Simulation summary

crystal	system	method	remark	stable charge with the Fermi level at the VBM of monoclinic HfO2 [e]	stable charge with the Fermi level at the CBM of monoclinic HfO2 [e]
interstitial H near the interface of monoclinic HfO2(001) on amorphous SiO2	0.9 Å into the amorphous SiO2 from interface 1, bonded to 1 O at charge +1, bonded to 1 Si at charge -1	TASK	one site in one model; shallow levels aren't counted	1	-1